Calculated properties

* Si-substituted InGaZnO₄ (R3m, 25% of the Zn sublattice, 3.1×10²¹ cm⁻³), ordered uncharged dopants in a crystal with separate gallium and zinc layers, r2SCAN-optimized lattice of the undoped material, spin-orbit effects ignored: LAK on r2SCAN geometries (remark: not checked against measurements) number of free electrons per dopant atom 2
* β-Ga2O3 (C2/m) with Si on 2.5% of the Ga sites (9.5×10²⁰ cm⁻³), periodic array of neutral dopants, site beside 4 O, at the undoped r2SCAN lattice, no spin-orbit coupling: r2SCAN meta-GGA (remark: not checked against measurements) number of free electrons per dopant atom 1
* bulk ZnO (P63mc) in which niobium occupies 2.78% of the zinc positions (impurity density 1.2×10²¹ cm⁻³), periodic array of neutral dopants, at the undoped r2SCAN lattice, site symmetry m, no spin-orbit coupling: HSE06 on r2SCAN geometries (remark: not checked against measurements; another form is close in energy, and other methods may prefer it; one dopant per cell can't show mixed charge states) number of free electrons per dopant atom 1
* ZnO (P63mc) with I on 6.25% of the O sites (2.6×10²¹ cm⁻³), periodic array of neutral dopants, at the undoped r2SCAN lattice, no spin-orbit coupling: r2SCAN meta-GGA (remark: not checked against measurements) number of free electrons per dopant atom 1
* heavily doped Ge (Fd-3m) with Bi substituting for 0.463% of the host atoms (2.0×10²⁰ cm⁻³), regularly spaced neutral dopants, constrained to the pristine r2SCAN cell, no SO coupling, CBM assigned to the L point: r2SCAN meta-GGA (remark: not checked against measurements) number of free electrons per dopant atom 1
* GaAs (F-43m) with Te on 1.56% of the As sites (3.4×10²⁰ cm⁻³), periodic array of neutral dopants, at the undoped r2SCAN lattice, no spin-orbit coupling: r2SCAN meta-GGA (remark: not checked against measurements) number of free electrons per dopant atom 1
* rhombohedral (R3m) InGaZnO₄ in which 6.25% of the Ga is replaced by Sn ([Sn] = 7.7×10²⁰ cm⁻³), ordered uncharged dopants in a crystal with separate gallium and zinc layers, r2SCAN-optimized lattice of the undoped material, spin-orbit effects ignored: r2SCAN meta-GGA (remark: not checked against measurements) number of free electrons per dopant atom 1
* heavily doped Ge (Fd-3m) with As substituting for 0.781% of the host atoms (3.4×10²⁰ cm⁻³), regularly spaced neutral dopants, constrained to the pristine r2SCAN cell, no SO coupling, CBM assigned to the L point: r2SCAN meta-GGA (remark: not checked against measurements) number of free electrons per dopant atom 1